Simulation summary

| Formula | Space group | System | Theory | Remark | Result |
|---|---|---|---|---|---|
| NbW3SSe7 | P3m1 | - | PET-OMAD-S (machine-learned potential) | doubtful: it includes the strain energy of another functional's geometry | E_form -0.69 eV per atom |
| LaNiO2 | P4/mmm | at 10 GPa | HSEsol | - | DOS near E_F (about ±0.2 eV) 0.079 states/eV per atom; spin polarization near E_F 73.76 %; max. atomic spin moment m_s 0.958 Bohr magnetons |
| MnIrO4 | P2/m, no. 10 | -1% (100) biaxial strain | mBEEF | doubtful | total magnetic moment per atom 0.35 μB/atom |
| selenium(VI) oxide (SeO3) | Cmcm, no. 63 | under 2 GPa | rev-vdW-DF2 | - | electron band mass 0.55 m₀ |
| Ta2VO6 | P4_2/mnm, no. 136 | - | PBEsol | not the ground state | C44 86.74 GPa; max. atomic spin moment m_s 1.940 Bohr magnetons; Poisson's ratio (Voigt–Reuss–Hill average) 0.309; polycrystalline longitudinal sound velocity 6.305 km/s; isotropic aggregate V_S 3.317 km/s; Debye temperature from elastic constants 491.9 K |
| Sr2Ca2Sb2Se | I4/mmm | - | PET-OMAD-S (machine-learned potential) | - | E_form -1.23 eV per atom |
| Ni3Ga | I4/mmm, no. 139 | ε_[110] = -0.75%, uniaxial | r2SCAN | - | a 3.625 Å; c lattice constant 6.719 Å; crystal density 9.246 g/cc; mean nearest-neighbour distance 2.471 Å; shortest Ga–X distance (X in the first shell) 2.471 Å; longest Ga bond length in the first coordination shell 2.571 Å |
| TaW2Rh | Fm-3m | - | r2SCAN | - | DOS near E_F (about ±0.2 eV) 1.344 states/eV per atom; average Fermi velocity 2.704 10⁵ m/s |